DFT results

* trigonal CuInO2 (P3m1, no. 156): PBE density of states within about 0.2 eV of the Fermi level 0.451 states/eV per atom, mean Fermi velocity 1.878 10⁵ m/s